Task: estimate the r2SCAN result for Sn₄Rh₆B [P6₃/mmc].
Answer: imaginary part of the dielectric constant due to interband transitions at 0.5 eV 18, imaginary part of the dielectric constant due to interband transitions at 0.75 eV 30, imaginary part of the dielectric constant due to interband transitions at 1 eV 31, imaginary part of the dielectric constant due to interband transitions at 1.25 eV 42, imaginary part of the dielectric constant due to interband transitions at 1.5 eV 37 and imaginary part of the dielectric constant due to interband transitions at 2 eV 26